DFT results

Compound; Symmetry; Case; Theory; Ionization energy [eV]
(010) Sn₂PbK₂Se₄ surface; C2/m, no. 12; t_film = 8.3 Å; DFT (PBEsol); 4.01
(001) tetragonal NbYO₄ surface; -; t_film = 13.6 Å; DFT (r2SCAN); 7.55